DFT results

Within transition-state theory on HSE06-D3(BJ)//r2SCAN+rVV10, tetrakis(dimethylamido)zirconium adsorbed on a full inhibitor layer of (dimethylamino)trimethylsilane (bound by SiMe3(NMe2) + H* → SiC3H9* + C2H7N; 2.8 per nm²), less one molecule per cell, on amorphous SiO2 with 4.1 OH per nm² (1.45 nm² cell, gas at 10 Pa) (remark: not checked against measurements; one patch of a glass that a learned potential made; the slab has a lower form; with estimated vibrations) is found to have a log10 of the equilibrium fractional coverage by the intact molecule, ignoring reactions (250 °C) of -7.8. MoO2Cl2 adsorbed on a full inhibitor layer of bis(dimethylamino)dimethylsilane (bound by SiMe2(NMe2)2 → SiC6H17N2* + ½ H2; 1.9 per nm²), less one molecule per cell, on bare Ru(0001) (1.57 nm² cell, gas at 10 Pa) was studied in transition-state theory on optB88-vdW//r2SCAN+rVV10 (remark: not checked against measurements; with estimated vibrations), where its log10 of the equilibrium fractional coverage by the intact molecule, ignoring reactions (400 °C) equals 0.0. Tricarbonyl(cycloheptatriene)molybdenum adsorbed on a full inhibitor layer of trimethoxy(propyl)silane (bound by Si(nPr)(OMe)3 → SiC5H13O2* + CH2O* + ½ H2; 2.0 per nm²), less one molecule per cell, on W(110) (clean surface) (1.48 nm² periodic slab, gas held at 10 Pa) was studied in transition-state theory on optB88-vdW//r2SCAN+rVV10 (remark: not checked against measurements; the adsorbed molecule has taken so much charge that it has all but reacted; the reference layer relaxed to a lower form; with estimated vibrations), where its log10 of the equilibrium fractional coverage by the intact molecule, ignoring reactions (250 °C) equals 0.0. Within transition-state theory on rev-vdW-DF2//r2SCAN+rVV10, tricarbonyl(1,3-cyclohexadiene)ruthenium adsorbed on a-Al2O3 with a surface OH coverage of 7.2 per nm² (1.11 nm² periodic slab, gas held at 10 Pa) (remark: not checked against measurements; one patch of a glass that a learned potential made; the slab has a lower form) is found to have a log10 of the equilibrium fractional coverage by the intact molecule, ignoring reactions (250 °C) of -7.6. Within transition-state theory on optB88-vdW//r2SCAN+rVV10, HfCl4 adsorbed on a full inhibitor layer of acetylacetone (enol) (bound by Hacac + NH2* → C5H7O2* + NH3; 3.4 per nm²) on amorphous Si3N4 with surface densities of 4.3 NH2 and 4.3 NH per nm² (1.16 nm² periodic slab, gas held at 10 Pa) (remark: not checked against measurements; one patch of a glass that a learned potential made; the slab has a lower form; with estimated vibrations) is found to have a log10 of the equilibrium fractional coverage by the intact molecule, ignoring reactions (250 °C) of -0.9.